First-principles data

triclinic Ga$_{2}$GeO$_{5}$ (P-1, No. 2) was studied in TASK, where its calculated TASK lowest direct band gap minus fundamental band gap equals 0.08 eV.
tetragonal BePd$_{2}$S$_{3}$ (I-4m2, No. 119) was studied in DFT-HSE06, where its calculated energy gap equals 1.76 eV.